r²SCAN run on monoclinic Ca5O4Te (space group P21/m), (001) slab finished: surface energy = 0.36 J/m^2
r²SCAN+rVV10 run on orthorhombic ZnInO(PO4) (space group Pnma) finished: bulk modulus K = 139 GPa
r²SCAN+rVV10 run on tetragonal CaY2O2 (space group I4/mmm) finished: crystal density = 3.19 g/cm³, energy above the lowest-energy combination of other phases = 85 meV atom⁻¹, atomization energy per atom = 5.85 eV/atom, N(E_F) = 0.57 per eV per atom
r²SCAN+U run on monoclinic WAs2O7 (space group P21/c) finished: formation energy from the elements = -1.61 eV/atom
r²SCAN+U+rVV10 run on orthorhombic W5Re2O22 (space group Cmc21), (010) slab (remark: the crystal distorts in a learned potential) finished: electron affinity (semilocal DFT) = 6.79 eV, semilocal ionisation potential IP = E_vac − E_V = 8.26 eV
r²SCAN+rVV10 run on chalcopyrite silver indium selenide, neutral Ag vacancy (V_{Ag}), Ag-rich finished: defect formation enthalpy ΔH_f = 0.62 eV
the study of adsorption in HSE06+D4 (starting from r²SCAN's structures) run on monoclinic TmMoO4Cl (space group C2/m), (001) slab finished: CO adsorption energy (HSE06+D4) = -0.51 eV, H2O adsorption energy (HSE06+D4) = -0.95 eV, HSE06-D4 relative adsorption energy ΔΔE_ads(CO − H2O) = 0.44 eV
HSE run on orthorhombic CuAsS2 (space group Pnma) finished: theoretical minimum vertical gap between the valence and conduction bands = 1.20 eV, bandgap calculated with spin–orbit coupling (SOC) = 1.17 eV
r²SCAN run on orthorhombic ordered Mg0.4Cd0.2Zn0.4Se (space group Imm2), (010) slab finished: surface energy = 0.41 J/m^2
r²SCAN run on rhombohedral BaReF6 (space group R-3m) finished: formation energy from the elements = -3.12 eV/atom
r²SCAN run on tetragonal V5Ge3 (space group I4/mcm) finished: magnetic moment = 0.00 μB per atom
r²SCAN run on tetragonal Zr12Sn2RuTaO32 (space group I-42m) finished: crystal density = 6.55 g/cm³, energy above the lowest-energy combination of other phases = 91 meV atom⁻¹, atomization energy per atom = 6.98 eV/atom
r²SCAN run on YZrGe2 (space group Pmn21) finished: magnetic moment = 0.00 μB per atom
r²SCAN run on Ge2Ir4O3 (space group P-1) finished: formation energy from the elements = -0.62 eV/atom
HSE run on cubic La2Pd3O9 (space group I23) finished: theoretical minimum vertical gap between the valence and conduction bands = 2.92 eV
r²SCAN run on monoclinic Pb2Si2O7 (space group C2) finished: crystal density = 6.59 g/cm³, energy above the lowest-energy combination of other phases = 62 meV atom⁻¹, atomization energy per atom = 5.27 eV/atom